Simulation summary

Ge5SiN8 (space group R-3m) by r²SCAN → length of lattice vector a 5.760 Å, length of lattice vector c 14.09 Å, density 6.193 g/cm³, ⟨dNN⟩ 1.906 Å, shortest Ge nearest-neighbour distance 1.870 Å, longest Ge–X distance (X = first-shell neighbor) 1.988 Å
Ti5Al2C3 MAX phase, (10-10) biaxial strain, ε = +1% by r²SCAN → density of electronic states g(E) within roughly 0.2 eV on either side of the Fermi level 0.311 states/eV per atom
Al3PAsSb (space group Cm) by GGA-PBEsol → density 3.565 g/cm³, ⟨dNN⟩ 2.437 Å, length of lattice vector a 13.52 Å, b lattice parameter 4.079 Å, length of lattice vector c 5.761 Å, conventional unit-cell parameter β 115.2 deg
Pb4Mg4S7Se (space group Cm), +0.5% biaxial strain in the (100) plane by CHGNet 0.3.0 (machine-learned potential) (remark: doubtful: it relaxed to a cell whose proportions differ from the given one's by over 8%) → total energy per atom referenced to zero strain 0.058 meV per atom, mean in-plane normal stress in the tension-positive convention 0.072 GPa
InGaPAs (space group Pm), (100) biaxial strain, ε = -1.2% by GGA-PBEsol → longest In–X distance (X = first-shell neighbor) 2.614 Å, ε⊥ (normal to the (100) plane) 1.200 %
CdZnSe2 (space group R3m) by GGA-PBEsol → length of lattice vector a 4.134 Å, length of lattice vector c 20.45 Å, density 5.524 g/cm³, ⟨dNN⟩ 2.491 Å, shortest Zn nearest-neighbour distance 2.434 Å, longest Zn–X distance (X = first-shell neighbor) 2.496 Å
SnOS (space group P213), +3% uniaxial strain along [110] by GGA-PBE → density 5.616 g/cm³, ⟨dNN⟩ 2.295 Å, shortest S nearest-neighbour distance 2.611 Å, longest S–X distance (X = first-shell neighbor) 3.363 Å, average Poisson strain -1.106 % [experiment: unstrained SnOS (phase not stated): density 5.31 g/cm³ (experimental, not X-ray)]
Al4Sb3P (space group P-43m) by r²SCAN → mean atomic volume 27.0 Å^3/atom